We ran HSE on Si3Ge3N8 (R3) (+4.5% strain applied along the [0001] axis) and found that its theoretical band gap is 3.91 eV.
We ran GGA-PBE on ZnIn2Te4 (I-4) and found that its theoretical band gap is 0.83 eV. Measurements on ZnIn2Te4 (I-4) find a band gap of 1.4 eV (indirect, photoconductivity).